Simulation summary

| compound | symmetry | case | functional | remark | result |
|---|---|---|---|---|---|
| NH3 on the pristine trigonal α-quartz SiO2 (0001) surface closed by siloxane bridges | - | coverage 0.70 × 10¹⁴ cm⁻², molecular state | r²SCAN+rVV10 | - | adsorbate net charge from Bader analysis 0.03 e; vacuum-level change caused by the adsorbate -0.50 eV |
| amorphous In-Ga-Zn-O (In:Ga:Zn = 5:1:3) | - | H atom (neighbours Ga at 1.71 Å (which has 4 O), Zn at 1.80 Å (3 O); nearest O at 2.59 and 2.66 Å) at an O vacancy holding one H (charge +1; as H on metal; the missing O was bonded to 1 Ga and 2 Zn; nearest metals Ga at 1.8 Å, Zn at 2.0 Å, Zn at 2.3 Å, Zn at 2.9 Å and Zn at 3.2 Å) | LAK on r²SCAN geometries | such values missed their lab check, which had only other elements; a learned potential made the glass | ²H quadrupole coupling constant C_Q 0.059 MHz; electric field gradient asymmetry parameter 0.32 |
| B interstitial at the Σ5 (210)[001] symmetric tilt grain boundary in CsCl-type NiAl | - | solute concentration at the boundary of 1 atom/0.73 nm² | GGA-PBEsol | not checked against measurements | minimum segregation energy over all sites, referenced to an interstitial site in bulk NiAl (negative = attractive) -3.13 eV |
| zinc-blende GaAs | F-43m | Sn on Ga's site, charge +1, no free-carrier scattering, 1e20 defects/cm³ | r²SCAN + T-matrix and Boltzmann transport | this method missed its lab check on dopants that give free carriers; the defect's scattering is probably a little low | relative reduction in κph (300 K) 18 %; extra thermal resistivity at T = 300 K 5.3 m K/kW |
| isolated Mn atom on suspended single-layer h-BN containing a V_B, strained 2% biaxially in tension | - | - | r²SCAN+rVV10 | this method missed its lab check | E_bind at the most favourable binding site, free-atom reference, positive when bound 8.17 eV; energy at the top of the pass-through barrier, relative to the atom far from the sheet -7.70 eV; energy at the most stable site relative to bulk Mn -4.72 eV; ΔETS for passing through the sheet (ref. bulk Mn) -4.25 eV |
| reaction intermediate of YCl3 + BH3 → YHCl2 + BH2Cl (ligand exchange, gas phase) | - | singlet, both breaking and forming bonds present | ωB97M-V//ωB97X-D3(BJ) | not checked against measurements | enthalpy change from the free reactants at 298 K -116.3 kJ mol⁻¹ |
| orthorhombic antipolar ZrO2 (space group No. 61, Pbca) containing yttrium on 6.25% of its cation sites and charge-balancing oxygen vacancies on 1.56% of its O sites | - | Zr30Y2O63 SQS supercell, one configuration, matched to the polar phase's (001) plane at 0% biaxial strain, own lowest-energy orientation | HSE06 on r²SCAN+rVV10 geometries | not checked against measurements | top of the occupied states relative to that of the polar orthorhombic Pca2_1 film, anion-aligned -0.11 eV; conduction band minimum relative to that of the polar Pca21 film (aligned at the anions) -0.02 eV |
| HfS2 monolayer supported on a polar α-In2Se3-like Ga2S3 monolayer | - | commensurate 1×1 on 1×1 cell with the polar layer strained, its dipole moment away from HfS2, contact on its octahedrally coordinated side | HSE06 on r²SCAN+rVV10 geometries | not checked against measurements | HfS2 VBM vs. vacuum below the polar layer -5.419 eV; ΔEC (HfS2 − polar layer) -0.147 eV; vacuum-aligned CBM of HfS2 (vacuum reference below the polar layer) -3.373 eV |
| bare Si(100), with buckled dimers (p(2×2)) | - | Cl atom (bonded to Al, and to Si of the surface; one of 2 alike) of intact adsorbed AlMeCl2, coverage 0.85 per nm² | r²SCAN+rVV10 | at best metastable, as a reacted form is lower | interatomic distance between bonded Cl and Al atoms 2.33 Å; adsorbate–surface Cl–Si bond length 2.36 Å; height above the topmost non-hydrogen atom of the adsorbate-free surface 1.8 Å |
| cleavage of surface-bound acetylacetonate into adsorbed CH3C(O)CHC(CH2)O and one hydrogen adatom on the (321) face of Mo | - | acac: acetylacetonate | optB88-vdW//rev-vdW-DF2 | the same calculation in rev-vdW-DF2 missed its lab check | activation energy from the adsorbed reactant 0.42 eV |
| gas-phase reaction GeH3(NMe2) → GeH3 + NMe2 | - | - | a collision-limit estimate on r²SCAN-D4//PBE0-D3(BJ) | not checked against measurements | upper bound on log10(k∞/s⁻¹) at 200 °C -10.7; upper bound on log10(k∞/s⁻¹) at 300 °C -5.6; upper bound on log10(k∞/s⁻¹) at 400 °C -2.1 |
| Al(N(CH3)2)2Cp adsorbed on Al-terminated Al3Ti(110) | - | - | detailed balance with unit sticking on rev-vdW-DF2 | this method missed its lab check on binding energies | log10 of the desorption rate constant in s⁻¹ at 200 °C -7.2; log10 of the desorption rate constant in s⁻¹ at 300 °C -2.3; log10 of the desorption rate constant in s⁻¹ at 400 °C 1.1 |